First-principles data

In4 N5 Sc1 (Cm, no. 8) | r²SCAN+D3(BJ)-ATM | cell volume per atom 15 A^3/atom